Calculations on CH3 adsorbed on Mo(111) with rev-vdW-DF2 yield a shortest bond from adsorbate C to surface Mo of 2.25 Å and a longest C-H bond length within the adsorbate of 1.13 Å.